Computed values

| formula | system | theory | intrinsic atomic orbital charge on Ni [e] | mean intrinsic atomic orbital charge per pyrazole ligand [e] | mean intrinsic atomic orbital charge per water ligand [e] | intrinsic atomic orbital charge on the hydroxide ligand [e] | intrinsic atomic orbital charge on the most positive H [e] | spin population on Ni |
|---|---|---|---|---|---|---|---|---|
| [Ni(C3H4N2)2(OH)(H2O)3]⁺ in aqueous solution | octahedral, triplet, ligand bound by 2 ring N, protonated at ring N ×2; ligand, in any protonation state: pyrazole | ωB97M-V/SMD//B3LYP-D4 with no outer waters | 1.35 | 0.07 | 0.08 | -0.72 | 0.429 | 1.74 |